formula, space group, system, theory, result
SrN, C2/m, "(001) surface, 19.9 Å film", r2SCAN+D3(BJ), E_surf 0.7 J/m^2
Nb-V-Pt compound Nb3V3Pt2, R32, -, PBEsol, mean density of states in a window of roughly ±0.2 eV centred on EF 1.434 states/eV per atom; modulus of rigidity (Hill average) 91.74 GPa; E_Hill 242.5 GPa; elastic stiffness c11 344.8 GPa; elastic stiffness c12 159.6 GPa; elastic stiffness c13 179.3 GPa